Calculations on a vacant O site near the interface of orthorhombic-phase Hf$_{0.5}$Zr$_{0.5}$O$_2$(100) on amorphous Al$_2$O$_3$ (5.1 Å into the amorphous Al2O3 from interface 1, total charge +1, reaction: H in the O vacancy → the vacancy + H on a nearby anion) with r2SCAN + transition-state theory with a kT/h prefactor (remark: one path at one site in one model; an end point may not be fully relaxed; not checked against measurements) yield a log10 of the zero-point-corrected forward rate per second (at 125 °C) of -25.1, a log10 of the zero-point-corrected forward rate per second (at 400 °C) of -9.4, a log10 of the zero-point-corrected reverse rate per second (at 125 °C) of 11.0 and a log10 of the zero-point-corrected reverse rate per second (at 400 °C) of 12.0. Calculations on a surface O atom (bonded to H and Si, and to Si of the adsorbate; donating an H bond to O; level with the adsorbate-free surface's top heavy atom) beside intact adsorbed SiCl2 on Si(100)-(2×1), with one OH and one H on each dimer, and every OH on the same side of the row (coverage 0.85 per nm²) with r2SCAN+rVV10 (remark: the surface is metastable, as it has a lower form; at best metastable, as a reacted form is lower) yield a bond length O-H of 0.99 Å, a bond length O-Si of 1.77 Å, a bond length O-Si (to the adsorbate) of 1.88 Å and a hydrogen-bond length from H to its acceptor (donated to O) of 1.80 Å. Calculations on an O vacancy holding one H (charge 0; as H on metal; the missing O was bonded to 2 In and 1 Zn; nearest metals In at 2.1 Å, In at 2.2 Å, Zn at 2.8 Å, In at 3.5 Å and Zn at 3.7 Å) in amorphous In-Zn mixed oxide with a molar In-to-Zn ratio of 2:1 with r²SCAN (remark: not checked against measurements; a learned potential made the glass; it may ionize in a larger cell; this form is never the stable one in HSE06) yield a standard deviation of the whole ESR pattern from In, Ga and H hyperfine splittings of 497.5 mT, a standard deviation of the whole ESR pattern from In, Ga and H hyperfine splittings (without the nucleus that adds most) of 29.3 mT and a participation ratio of the spin (as a share of a cell of about 170 atoms) of 0.035. With r²SCAN, we obtain for decohesion at a (110) layer of silicon atoms substituting for ruthenium in ruthenium aluminide (RuAl) (No. 221) (areal density of Si 1.99 per nm² (1 every 4 planar primitive cells), neutral cell, cleaved between layers 2.11 Å apart with Ru and Al outermost on each face, Si on the surface after separation and relaxation) (remark: r2SCAN probably overstates the clean faces' magnetism) a Bader charge of Si of -0.78 e, a shortest Si-Al distance of 2.627 Å, a height of Si above the outermost host atom of -0.12 Å and a magnetic moment of Si of 0.00 μB. Calculations on vanadium replacing gallium in monoclinic gallium oxide (charge 0, spin 1, on the Ga site with 6 O at a mean 2.00 Å, about Cs symmetry, nucleus: Ga with 4 O at 1.83 to 1.86 Å, 3.33 Å from the atom with the most spin, mean of 2 alike) with r2SCAN on HSE06 geometries (remark: the isotropic part lacks core polarization; in a test radical the isotropic part was over 25% off the all-electron value) yield an isotropic ⁶⁹Ga hyperfine coupling a of 26.2 MHz and an axial ⁶⁹Ga hyperfine coupling b (A∥ = a + 2b) of 1.02 MHz. Calculations on an extra C atom in amorphous Mo2C (in one cell, at the highest saddle of the easiest endless path, with nearby atoms C 1.41, Mo 2.05, Mo 2.07, Mo 2.08, Mo 2.60 Å away, without zero-point energy) with r²SCAN (remark: not checked against measurements; exchange with the host's own atoms wasn't searched, and may be easier; for H in metallic glasses such barriers are mostly above the measured ones; a learned potential made the glass) yield an activation energy of permeation (per atom, from diamond) of 2.41 eV and an activation energy of diffusion of 2.49 eV. With transition-state theory with Eckart tunneling on ωB97M-V//ωB97X-D3(BJ), we obtain for the homogeneous gas-phase protolytic reaction between Al(C$_2$H$_5$)$_3$ and CH$_3$SH producing Al(C$_2$H$_5$)$_2$(CH$_3$S) and C$_2$H$_6$ (remark: this method missed its lab check on rates) a log10 of the rate constant in cm³ molecule⁻¹ s⁻¹ (100 °C, high-pressure limit) of -16.6, a log10 of the rate constant in cm³ molecule⁻¹ s⁻¹ (200 °C, high-pressure limit) of -16.3, a log10 of the rate constant in cm³ molecule⁻¹ s⁻¹ (300 °C, high-pressure limit) of -16.0 and a log10 of the rate constant in cm³ molecule⁻¹ s⁻¹ (400 °C, high-pressure limit) of -15.7. Calculations on Ta at the Σ3 (112)[1-10] symmetric tilt grain boundary in fcc Ir (substituting for Ir 3.7 Å from the boundary plane, one solute atom per 0.72 nm²) with r²SCAN (remark: this method missed its lab check) yield a segregation energy from a substitutional site in bulk Ir (negative if bound) of 0.17 eV. Calculations on an In atom (with a share of the trapped electrons; neighbours O at 2.15, 2.21, 2.28 and 2.58 Å; nearest metal In at 2.79 Å; 4.69 Å from the defect) at interstitial H (charge -1; as a hydroxyl; nearest metals Ga at 2.4 Å, In at 2.8 Å, In at 3.0 Å, In at 3.2 Å and Ga at 3.2 Å) in amorphous indium gallium zinc oxide with an atomic ratio of In:Ga:Zn = 3:2:1 with LAK ΔSCF on r2SCAN geometries (remark: not checked against measurements; a learned potential made the glass; it may ionize in a larger cell; metals trap two of the electrons, and in HSE06 such forms are almost never as stable as charge +1; includes a lasting rearrangement of the glass; without the cell's charged background, about 0.2 eV higher per unit of positive charge) yield a core-level In 3d binding-energy shift (relative to its element's mean in the defect-free film) of -0.07 eV. With r²SCAN, we obtain for Si3Ge (P-4m2) with Se on 2.08% of the Si sites (7.5×10²⁰ cm⁻³) (ordered alloy, periodic array of neutral dopants, site beside 2 Si and 2 Ge, at the undoped r2SCAN lattice, a competing form, moved to the site beside 4 Si, site symmetry -42m) (remark: not checked against measurements) an energy relative to the preferred form with site symmetry mm2 of 0.27 eV, a mean nearest-neighbor distance of Se of 2.548 Å and a displacement of Se from the lattice site of 0.00 Å. Calculations on a nearest-neighbor Mg$_{\mathrm{Si}}$–Ti$_{\mathrm{Si}}$ pair in 4H-silicon carbide (4H polytype, charge 0, C1 symmetry, local vibrational mode: the highest of 4, mostly of atoms other than the defect's Mg, in a phonon gap) with r²SCAN (remark: its lab check passed, but had no case like this; the ground state's spin is unsure) yield a harmonic wavenumber of 688 cm-1, a harmonic wavenumber (²⁶Mg in place of ²⁴Mg at the defect's Mg) of 685 cm-1 and a harmonic wavenumber (¹³C in place of ¹²C at a C 2.05 Å from the defect's Mg) of 672 cm-1. With r²SCAN, we obtain for an additional magnesium atom in the amorphous Zn$_2$SiO$_4$ matrix (Fermi energy at midgap) (remark: not checked against measurements; a learned potential made the glass) a most stable charge state of 2 e. With HSE06-D3(BJ)//r2SCAN+rVV10, we obtain for the etch step (*N)2SiF2 + CH3F(g) → (*N)SiF3 + *N(CH3) (CH3F breaking the Si-N back bond; once the site has reacted with 1 HF; the site also has a dative bond to *NH2) on β-Si$_3$N$_4$(0001) with F and NH coverages of 6.0 and 6.0 nm⁻² (cell area 1.50 nm²) (remark: not checked against measurements) an adsorption energy before reaction (negative if bound) of -0.25 eV and a reaction energy (from the separated reactants to the product) of 0.36 eV. Calculations on the reaction HF(g) → HF(surface, split or whole) on reconstructed NH$_2$-bearing α-cristobalite SiO$_2$(101) carrying 0.6 adsorbed HF per nm² (1.63 nm² supercell) with HSE06//r2SCAN+rVV10 (remark: not checked against measurements; the surface is metastable, as it has a lower form) yield a mean reaction energy (from zero up to this coverage) of -1.10 eV. Calculations on one As atom filling a single Si vacancy in the uppermost plane of the Co/Si-terminated CoSi$_2$ (110) facet with RPBE on rescaled rev-vdW-DF2 geometries (remark: the same calculation in rev-vdW-DF2 missed its lab check on pure metals) yield a substitution energy (As taken from gaseous AsH3 minus 3/2 H2, Si returned to solid Si) of -0.69 eV and a segregation energy (from the like site 3.8 Å deep, negative if this site is favored) of -1.16 eV. With r2SCAN+rVV10, we obtain for GaN(0001) with 3 F per 4 outermost Ga atoms, after adsorbing 1.9 HF per nm² (1.05 nm² supercell) (remark: a rebuilt layer, which a real surface needn't reach; from a provisional projection; the polar slab has an unscreened field) a mean H-N ICOHP (added H bonded to 1 N) of -8.91 eV and a mean H-N bond order ICOBI (added H bonded to 1 N) of 0.84.